First-principles data

Q: What does r2SCAN+U give for the (110) surface of BaMoOF4 (Pbcm) (ending in F over Ba)?
A: The calculated forbidden gap width at the crystal surface is 0.88 eV.

Q: What does r2SCAN+U give for the CrO7RbV2(210) surface (P2/c, #13) (terminated by 2 O over O)?
A: The energy of occupied surface states above the valence band maximum is 0.41 eV and the direction-averaged surface stress (tensile positive) is 0.7 N/m.